[DFT-PBE] gallium(II) sulfide (GaS), two-dimensional (2D) nanosheet: computed VBM–CBM gap = 2.34 eV